crystal; symmetry; method; N(E) within ~0.2 eV of EF [states/eV per atom]
Ir3Ni3Ge2Si; No. 189; r2SCAN; 0.537